Simulation summary

| Crystal | System | Theory | Force on SiF at 8.8 fs (positive back toward the surface) [eV/Å] | Force on SiF at 19.3 fs (positive back toward the surface) [eV/Å] | Force on SiF at 29.8 fs (positive back toward the surface) [eV/Å] | Force on SiF at 44.8 fs (positive back toward the surface) [eV/Å] | Force on SiF at 61.3 fs (positive back toward the surface) [eV/Å] | Force on SiF at 79.3 fs (positive back toward the surface) [eV/Å] |
|---|---|---|---|---|---|---|---|---|
| hydrogen-terminated silicon (100)-(2×1) with singly capped dimer atoms and 3.4 × 10¹⁴ cm⁻² of fluorine in place of hydrogen | recoil ejection of SiF from the surface, COM kick to SiF along the outward normal, E_recoil = 8.689 eV, 3 Si-Si bonds to slab, group's Si at depth 1.51 Å from topmost atom, A_cell = 1.18 nm², T = 0 K, one run | r2SCAN molecular dynamics | 3.46 | 4.61 | 2.69 | 0.87 | 1.14 | 1.09 |